DFT results

[HISS] O dangling bond (backed by one Si) near the interface of SiO2 on Si(001) under 1.5% biaxial tension, in a-SiO₂ 5.4 Å from interface 1, Fermi energy at the Si valence-band edge, against the isolated H₂ molecule (remark: one site in one model; not checked against measurements): defect formation energy from the H-passivated site, charge state 0 = 3.15 eV, defect formation energy from the H-passivated site, charge state -1 = 3.24 eV